First-principles data

crystal	symmetry	functional	result	experimental value
elpasolite Br6Cs2NaY	Fm-3m, #225	DFT (PBE)	crystallographic density D_x 3.74 g/cm³; energy relative to competing phases -7 meV/atom; cohesive energy (E_coh) 3.36 eV atom⁻¹	Br6Cs2NaY (Fm-3m): density = 3.9 g/cm³ (Ce-doped)
tetragonal H2PtSr2	I4/mmm, #139	r²SCAN+rVV10	crystallographic density D_x 6.47 g/cm³; energy relative to competing phases 105 meV/atom; cohesive energy (E_coh) 3.58 eV atom⁻¹	-
tetragonal AsCuMg	P4/nmm, #129	HSE06 hybrid DFT	magnetization M 0.0 μ_B/atom	-
LaSbTe	P4/nmm	r2SCAN meta-GGA	K_0 57 GPa	-